Calculated properties

When LuTaPtZn (P4mm, No. 99) (fixed ScTaPtZn cell) is calculated with DFT-PBE, the density of electronic states g(E) within roughly 0.2 eV on either side of the Fermi level is 0.658 states/eV per atom and the ⟨v_F⟩ is 3.934 10⁵ m/s.

When TaCrCN (R3m) is calculated with SCAN (remark: doubtful), the density of electronic states g(E) within roughly 0.2 eV on either side of the Fermi level is 0.163 states/eV per atom and the spin polarisation near the Fermi level is -99.87 %.

When PdSe2 (P-3m1) (on the lattice of PdTe2) is calculated with r2SCAN+rVV10, the density of electronic states g(E) within roughly 0.2 eV on either side of the Fermi level is 0.410 states/eV per atom and the ⟨v_F⟩ is 3.906 10⁵ m/s.

When TiMoTe₄ (P6̄m2, No. 187) (strained +4.5% in shear between [112̄0] and [0001]) is calculated with DFT (LDA), the density of electronic states g(E) within roughly 0.2 eV on either side of the Fermi level is 0.360 states/eV per atom, the strain energy per atom is 2.882 meV per atom and the stress in shear is 0.761 GPa.

We ran WC on MnFe (P4/mmm, No. 123) (uniaxial strain ε = +0.8% along [001]) (remark: doubtful) and found that its density of electronic states g(E) within roughly 0.2 eV on either side of the Fermi level is 1.456 states/eV per atom and its ⟨v_F⟩ is 3.306 10⁵ m/s.

When RuCuAl₂ (P4/mmm, No. 123) is calculated with DFT-PBEsol, the density of electronic states g(E) within roughly 0.2 eV on either side of the Fermi level is 0.298 states/eV per atom, the ⟨v_F⟩ is 6.697 10⁵ m/s, the Voigt–Reuss–Hill shear modulus is 90.87 GPa, the polycrystalline Young's modulus (Hill) is 231.6 GPa, the C11 is 267.5 GPa and the C12 is 126.1 GPa.

When Fe₂TeSe (R3̄m, No. 166) is calculated with DFT (LDA) (remark: doubtful), the density of electronic states g(E) within roughly 0.2 eV on either side of the Fermi level is 1.215 states/eV per atom and the ⟨v_F⟩ is 2.246 10⁵ m/s.

We ran rev-vdW-DF2 on Ge₂Ga₂Te₅ (P3̄m1, No. 164) (+2.4% biaxial strain in (0001), no Poisson relaxation) (remark: doubtful) and found that its density of electronic states g(E) within roughly 0.2 eV on either side of the Fermi level is 0.372 states/eV per atom and its strain energy per atom is 8.938 meV per atom.

We ran DFT-PBE on PbAl2TiO6 (P-3m1) and found that its density of electronic states g(E) within roughly 0.2 eV on either side of the Fermi level is 0.410 states/eV per atom and its spin polarisation near the Fermi level is 50.47 %.

When AlB₃As₄ (Imm2, No. 44) is calculated with DFT (LDA) (remark: doubtful), the density of electronic states g(E) within roughly 0.2 eV on either side of the Fermi level is 0.050 states/eV per atom.

We ran SCAN on Ta₄VC₅ (R3̄m, No. 166) and found that its density of electronic states g(E) within roughly 0.2 eV on either side of the Fermi level is 0.368 states/eV per atom.

When TiW₄ (C2/m, No. 12) (uniaxial strain ε = -0.75% along [010]) is calculated with DFT-PBE, the density of electronic states g(E) within roughly 0.2 eV on either side of the Fermi level is 0.630 states/eV per atom, the strain energy per atom is 0.812 meV per atom and the applied uniaxial stress (σ > 0 for tension) is -2.114 GPa.

When VMoAs₂ (P6̄m2, No. 187) is calculated with DFT (LDA), the density of electronic states g(E) within roughly 0.2 eV on either side of the Fermi level is 1.033 states/eV per atom.

We ran DFT-PBEsol on Pb3O2S (P-3m1) and found that its density of electronic states g(E) within roughly 0.2 eV on either side of the Fermi level is 0.028 states/eV per atom.

We ran DFT (r2SCAN) on Ru₂B₃ (P6₃/mmc, No. 194) ((0001) in-plane biaxial strain of -0.5%) and found that its density of electronic states g(E) within roughly 0.2 eV on either side of the Fermi level is 0.192 states/eV per atom, its strain energy per atom is 0.876 meV per atom and its mean biaxial stress (tension positive) is -3.216 GPa.

We ran MS2 on CoGe (Pm3̄m, No. 221) and found that its density of electronic states g(E) within roughly 0.2 eV on either side of the Fermi level is 0.248 states/eV per atom, its ⟨v_F⟩ is 8.057 10⁵ m/s, its spin polarisation near the Fermi level is 24.29 % and its largest on-site spin moment is 0.918 μB.

We ran DFT-PBE on NiCu2Zn (P4/mmm) (+2% biaxial strain in the (001) plane) and found that its density of electronic states g(E) within roughly 0.2 eV on either side of the Fermi level is 0.285 states/eV per atom and its ⟨v_F⟩ is 6.457 10⁵ m/s.

We ran DFT (LDA) on Li₂InSn (Fm3̄m, No. 225) (P = 6 GPa) and found that its density of electronic states g(E) within roughly 0.2 eV on either side of the Fermi level is 0.248 states/eV per atom.

When Fe7Co (Pmmm) is calculated with vdW-DF-C09 (remark: doubtful), the density of electronic states g(E) within roughly 0.2 eV on either side of the Fermi level is 1.266 states/eV per atom, the spin polarisation near the Fermi level is -1.17 % and the largest on-site spin moment is 1.798 μB.

When Ni6GaSn (P-6m2) is calculated with DFT (LDA) (remark: doubtful), the density of electronic states g(E) within roughly 0.2 eV on either side of the Fermi level is 0.731 states/eV per atom.

We ran DFT-PBEsol on Hf₄ZrCN₄ (R3m, No. 160) and found that its density of electronic states g(E) within roughly 0.2 eV on either side of the Fermi level is 0.290 states/eV per atom.

When GaScB₂N₄ (P3m1, No. 156) is calculated with rev-vdW-DF2, the density of electronic states g(E) within roughly 0.2 eV on either side of the Fermi level is 0.605 states/eV per atom.

When Sn₃Si₅ (R3m, No. 160) (fixed Ge₃Si₅ cell) is calculated with WC, the density of electronic states g(E) within roughly 0.2 eV on either side of the Fermi level is 0.105 states/eV per atom.

When WCu (R3̄m, No. 166) is calculated with DFT (r2SCAN), the density of electronic states g(E) within roughly 0.2 eV on either side of the Fermi level is 0.588 states/eV per atom and the ⟨v_F⟩ is 5.954 10⁵ m/s.